When Sc4In (space group I4/mmm) is calculated with r2SCAN meta-GGA, the interband ε2 (3 eV) is 9.9 and the interband ε2 (5 eV) is 5.1.

We ran r2SCAN meta-GGA on SrMg2PtSi (space group I4mm) and found that its interband ε2 (3 eV) is 10 and its interband ε2 (5 eV) is 4.1.